| Crystal | Symmetry | Case | Theory | Remark | Result |
|---|---|---|---|---|---|
| In<sub>2</sub>GaN<sub>3</sub> | P-3m1, no. 164 | -2% equibiaxial strain in (0001) | LDA (VWN) | - | calculated smallest direct gap 0.806 eV |
| RbScGeBr6 | P312 | - | vdW-DF-cx | - | volume 35.1 Å³ per atom |
| Hg<sub>4</sub>SeS<sub>2</sub>Te | Pm, no. 6 | - | r²SCAN | - | density 7.630 g/cm³; mean distance to the nearest neighbour 2.612 Å; lattice constant a 7.532 Å; lattice constant b 4.349 Å; lattice constant c 7.558 Å; β of the conventional cell 109.4 ° |
| MgHg<sub>4</sub>SeTe<sub>4</sub> | Imm2, no. 44 | under an applied pressure of 2 GPa | PBEsol | without LO-TO splitting | top optical phonon 291 cm⁻¹ |